- tetragonal V₂MoO₆ [P4₂/mnm]: DFT-r2SCAN near-Fermi-level density of states (DOS, window half-width ≈ 0.4 eV) 0.629 states/eV per atom
- hexagonal Mn₂IrN(11-20) slab [P-6m2], d_slab = 6.6 Å: DFT-r2SCAN (remark: doubtful) maximum site-projected spin moment 3.531 μ_B
- Ti₂MoMn₃, (110)-oriented film, thickness of about 8 Å, with substitution of the outermost Mn by Re: DFT-PBEsol work function 5.00 eV
- monoclinic Co₂PtNi₂(001) slab [C2/m], d_slab = 8.1 Å: DFT-PBEsol surface energy γ 2.90 J/m2
- H4Al2Si2O9 [P1], sheet, 2 layers: r2SCAN+D3(BJ) (remark: doubtful) ionization potential (IP) 8.63 eV
- tetragonal AgCu₅(110) slab [P4/mmm], d_slab = 5.6 Å: DFT-HSE06 theoretical bandgap energy 0.00 eV
- cubic CaAgCu₄ [F-43m], neutral antisite Cu on the Ag sublattice (Cu_Ag), 24-atom host supercell, chemical potentials taken from the elemental phases: PET-OMat-S (machine-learned potential) formation energy 0.45 eV
- rhombohedral silicon carbide [R3m], 2D slab, 1-layer: HSE06+BSE Eb (lowest direct exciton) 1.178 eV, optical gap (lowest bright exciton) 2.194 eV